DFT results

* orthorhombic Gd3B2N4 [Immm, orthorhombic], Va_N (q = 0) defect, N-rich: r²SCAN formation energy 3.26 eV